First-principles data

We ran r2SCAN+rVV10 on Cs4BiSbO5 (space group P-1) and found that its mean atomic volume is 26.2 Å3/atom.

We ran r2SCAN meta-GGA on AlAs (space group P42/mnm) and found that its rigidity modulus is 30 GPa and its elastic modulus is 78 GPa. Experimentally, AlAs (F-43m) has a shear modulus of 42.4 GPa and a Young's modulus of 116 GPa.

We ran r2SCAN meta-GGA on ZrTi3N4 (space group Pm-3m) and found that its crystallographic density Dx is 5.89 g/cm³, its energy relative to the most stable decomposition products is 74 meV per atom, its E_coh is 6.73 eV atom⁻¹ and its density of states at the Fermi energy is 0.41 per eV per atom.

We ran r2SCAN meta-GGA on Ti2W3N6 (space group P63/mcm) and found that its E_form is -1.07 eV atom⁻¹.

When the (1 1 1) surface plane of NiPd7 (space group Fm-3m) is calculated with RPBE, the DFT (RPBE) adsorption energy for H* is -0.42 eV, the RPBE adsorption energy of OH is 0.48 eV and the DFT-RPBE adsorption energy of atomic hydrogen minus that of OH is -0.90 eV.

We ran r2SCAN meta-GGA on MgRh2Pb2 (space group P-3m1) and found that its rigidity modulus is 35 GPa and its elastic modulus is 93 GPa.

We ran r2SCAN meta-GGA on WRh4Zn3 (space group P4/mmm) and found that its crystallographic density Dx is 11.98 g/cm³, its energy relative to the most stable decomposition products is 14 meV per atom, its E_coh is 4.68 eV atom⁻¹ and its density of states at the Fermi energy is 0.28 per eV per atom.

We ran G₀W₀@r2SCAN on RbK2NaMg6Sn2O12 (space group C2/m) and found that its calculated electronic energy gap Eg in the G0W0 approximation is 5.92 eV.